First-principles data

scandium gallium nitride ScGa2N3 (Cmc21) by PBEsol => mean distance from Sc to its 4 nearest neighbours 2.095 Å
gallium scandium aluminum phosphide Ga4Sc3AlP8 (Fmm2) by PBEsol => mean distance from Sc to its 4 nearest neighbours 2.529 Å
ScAlO3 (Cm) by PBEsol => mean distance from Sc to its 4 nearest neighbours 2.061 Å
ScBi3O4Se2 (Amm2) by PBEsol => mean distance from Sc to its 4 nearest neighbours 2.078 Å
ScBi3O4S2 (Amm2) by PBEsol => mean distance from Sc to its 4 nearest neighbours 2.080 Å
gallium scandium aluminum oxide Ga4ScAl3O12 (P1) by PBEsol => mean distance from Sc to its 4 nearest neighbours 2.045 Å